{"compound": "clean wurtzite ZnO(10-10) surface", "system": "ligand transfer O* + SF4 → O-SF3* + F*, which hands F to a top Zn atom (originally bonded to 3 O), 1.34 nm² cell", "method": "ωB97M-V//r2SCAN+rVV10", "remark": "not checked against measurements", "activation barrier relative to the adsorbed state [eV]": -0.05, "ETS relative to the separated reactants [eV]": -1.35, "reverse activation energy [eV]": 0.12, "maximum energy climb along the reaction path, from any state to a later one [eV]": 0.00}
{"compound": "amorphous SiOCN containing 11 atomic percent hydrogen (modeled as Si40O40N18C10H14)", "system": "one H2 molecule, at one cell's lowest site, centred 2.33 Å from the nearest atom of the undisturbed glass, closest contact H to H 2.34 Å", "method": "r2SCAN+rVV10", "remark": "not checked against measurements; the glass is a bond-switching model", "solution energy E_sol (gas-phase reference, negative = bound) [eV]": -0.14, "ZPE correction to E_sol [eV]": 0.07}